According to HSE06 on r2SCAN geometries, a Ga atom (bonded to 4 O; 3.44 Å from the defect) at an O vacancy holding one H (charge -1; as H on metal; the missing O was bonded to 2 In and 2 Zn; nearest metals Zn at 1.9 Å, In at 2.0 Å, In at 2.5 Å, Zn at 2.8 Å and In at 3.5 Å) in a-InGaZnO4 obtained at a quenching rate of 270 K ps⁻¹ (remark: such values missed their lab check; a learned potential made the glass; metals trap two of the electrons, and in HSE06 such forms are almost never as stable as charge +1; includes a lasting rearrangement of the glass) has a ⁷¹Ga C_Q of -12.8 MHz.
According to LAK on r2SCAN geometries, a Ga atom (bonded to 5 O at 1.87 to 2.11 Å) in amorphous Ga2O3 (defect-free, melt-quenched sample 1) (remark: such values missed their lab check; a learned potential made the glass) has a ⁷¹Ga C_Q of -15.1 MHz.